First-principles data

gaseous In(NMe2)2 by ωB97M-V//PBE0-D3(BJ) -> multiplicity (2S + 1) of the ground state 2
gaseous Cr(CO)5(NCMe), NCMe: acetonitrile by ωB97M-V//PBE0-D3(BJ) -> multiplicity (2S + 1) of the ground state 1
gaseous SiH by ωB97M-V//PBE0-D3(BJ) -> multiplicity (2S + 1) of the ground state 2
gaseous NBr by ωB97M-V//PBE0-D3(BJ) -> multiplicity (2S + 1) of the ground state 3
gaseous Pt(MeCp)Me2⁻, anion of: dimethyl(methylcyclopentadienyl)platinum by ωB97M-V//ωB97X-D3(BJ) -> multiplicity of the most stable spin state 1
gaseous Ti(OtBu)⁺, rearranged, cation of: (tert-butoxo)titanium by ωB97M-V//ωB97X-D3(BJ) -> multiplicity of the most stable spin state 3
gaseous Cu(acac)I, acac: acetylacetonate by ωB97M-V//ωB97X-D3(BJ) -> lowest-energy spin multiplicity 2
gaseous Ru(dmae), name: (2-dimethylaminoethoxo)ruthenium by ωB97M-V//ωB97X-D3(BJ) (remark: a ground state's spin is unsure) -> multiplicity of the most stable spin state 2
gaseous BiH by ωB97M-V//PBE0-D3(BJ) (remark: spin-orbit coupling is treated only roughly) -> multiplicity (2S + 1) of the ground state 3
gaseous HCO⁻, anion of: formyl radical by ωB97M-V//ωB97X-D3(BJ) -> multiplicity of the most stable spin state 1
gaseous Zr(OiPr)3⁻, anion of: triisopropoxozirconium by ωB97M-V//ωB97X-D3(BJ) -> multiplicity of the most stable spin state 1
gaseous W(OH)2⁻, anion of: dihydroxotungsten by ωB97M-V//ωB97X-D3(BJ) -> multiplicity of the most stable spin state 4